monoclinic Zr2CoNiSi2 [#12], +1.5% uniaxial strain parallel to [100] by r2SCAN meta-GGA => electronic density of states near the Fermi level (within about 0.2 eV) 0.552 states/eV per atom, strain energy 2.949 meV per atom, applied uniaxial stress (σ > 0 for tension) 4.142 GPa
orthorhombic ordered Sc3Al0.5Ga0.5O [#69], uniaxially strained by -1.5% along [010], zero transverse strain by r²SCAN+SOC => electronic density of states near the Fermi level (within about 0.2 eV) 0.517 states/eV per atom
hexagonal Pd2BiTe [#187] by HSE06 hybrid DFT => electronic density of states near the Fermi level (within about 0.2 eV) 0.385 states/eV per atom, avg. Fermi velocity vF 6.598 10⁵ m/s, Voigt–Reuss–Hill shear modulus 25.92 GPa, aggregate Young's modulus Y (VRH) 71.81 GPa, elastic constant C11 136.2 GPa, elastic constant C12 102.0 GPa
tetragonal Mo2Al3 [#139], at a pressure of 4.5 GPa by DFT-LDA => electronic density of states near the Fermi level (within about 0.2 eV) 0.531 states/eV per atom
cubic Ca2HfMoO6 [#225] by DFT-LDA => electronic density of states near the Fermi level (within about 0.2 eV) 0.379 states/eV per atom
Ga3AlAsBi3 [Pmm2] by DFT-LDA => electronic density of states near the Fermi level (within about 0.2 eV) 0.048 states/eV per atom
tetragonal Y3Si2C2 [#139] by HSE06 hybrid DFT => electronic density of states near the Fermi level (within about 0.2 eV) 0.446 states/eV per atom
rhombohedral LaY2B6 [#166], (0001) biaxial strain, ε = +1% by HSEsol => electronic density of states near the Fermi level (within about 0.2 eV) 0.323 states/eV per atom
tetragonal HfRh4In2Si [#123], (001) biaxial strain, ε = -1% by r²SCAN+SOC => electronic density of states near the Fermi level (within about 0.2 eV) 0.428 states/eV per atom, strain energy 1.967 meV per atom, mean in-plane stress (negative in compression) -2.023 GPa
tetragonal RhNiCu3Al5 [#99], (100) biaxial strain, ε = -2% by WC => electronic density of states near the Fermi level (within about 0.2 eV) 0.284 states/eV per atom
cubic Hf6InBi [#200], fixed Ti6InBi cell by v2-sregTM => electronic density of states near the Fermi level (within about 0.2 eV) 1.026 states/eV per atom
tetragonal Sc4Pt3Zn [#123] by TPSS => electronic density of states near the Fermi level (within about 0.2 eV) 0.582 states/eV per atom
tetragonal ZrPd4Au4 [#139] by DFT (PBEsol) => electronic density of states near the Fermi level (within about 0.2 eV) 0.268 states/eV per atom
trigonal FeMgSe [#164] by DFT-LDA => electronic density of states near the Fermi level (within about 0.2 eV) 0.738 states/eV per atom, spin polarisation in the vicinity of the Fermi level -64.25 %, largest on-site spin moment 2.257 μB
tetragonal CeRu2As2 [#139], (001) biaxial strain, ε = +1% by r2SCAN meta-GGA => electronic density of states near the Fermi level (within about 0.2 eV) 1.555 states/eV per atom, spin polarisation in the vicinity of the Fermi level 65.03 %, largest on-site spin moment 0.567 μB
Ru2Ga2Ge [P-3m1], on the lattice of Co2Ga2Ge by DFT (PBEsol) => electronic density of states near the Fermi level (within about 0.2 eV) 0.406 states/eV per atom